DFT results

formula & space group & system & theory & theoretical bandgap energy [eV] \\
\hline
cubic ZrRuRhGa & #216 & [110]–[001] shear strain: +2.25% & r2SCAN & 0.00 \\